Calculated properties

Task: estimate the GGA-PBEsol result for beryllium-site copper (Cu(Be)) in trigonal BaBeHP (space group P3m1) (site fraction 1/9) (remark: doubtful).
Answer: total spin moment per cell 0.400 μ_B and largest local magnetic moment (spin contribution) 0.069 μ_B

Q: What does HSE give for tetragonal Ag2In (space group I41/amd)?
A: The computed band gap is 0.0 eV.

Q: What does r²SCAN give for the trigonal Ag2SrTe2 (11-20) surface (space group P-3m1) (film 9.3 angstroms in thickness)?
A: The electron affinity is 2.9 eV.

Q: What does optB88-vdW give for the (010) surface of Ca3Zn2Ge4 (space group C2/m) (8.4 Å film) (remark: doubtful: it includes the strain energy of another functional's geometry)?
A: The surface energy γ is 0.9 J m-2.

Q: What does LDA give for monoclinic GeSe10Sn4 (space group C2/m)?
A: The formation energy from the elements is -0.3 eV atom⁻¹.

Q: What does GGA-PBEsol give for tellurium-site antimony (Sb(Te)) in tetragonal Co2CuTe4 (space group I41/amd) (site fraction 1/16)?
A: The substitution energy is 0.3 eV.

Task: estimate the GGA-PBEsol result for the (001) surface of Gd2CoAl4Ge2 (space group I4/mmm) (9.7 Å film).
Answer: density of states within about 0.2 eV of the Fermi energy 0.703 states/eV per atom and largest local magnetic moment (spin contribution) 6.932 μ_B

Task: estimate the r2SCAN+SOC result for iridium-site silver (Ag(Ir)) (site 3 of 3) in monoclinic Ir3Ru3W2 (space group Pm) (site fraction 1/12) (remark: doubtful: it includes the strain energy of another functional's geometry).
Answer: substitution energy 2.4 eV